Calculated properties

## MgCd₅S₆ (magnesium cadmium sulfide) in R3, lattice fixed to that of MgCd₅Se₆
DFT (PBEsol) results
remark: doubtful
low-frequency dielectric constant: 11.3

## pyrite-type zinc peroxide, biaxially strained by +1% in the (110) plane, cell otherwise fixed
r²SCAN+D4 results
low-frequency dielectric constant: 10.2